DFT results

Task: estimate the DFT-r2SCAN result for the bcc Mo Σ11 (113)[1-10] symmetric tilt grain boundary containing Ni (Mo substitutional site, 1.5 Å off the boundary plane, 1 solute/0.99 nm²) (remark: this method missed its lab check).
Answer: segregation energy relative to a substitutional site in bulk Mo (negative = favorable segregation) -0.99 eV